* MgAg2SnSe4 (I-4): HSE06 computed direct band gap 1.194 eV
* SrHN (I4mm): HSE06 computed direct band gap 3.051 eV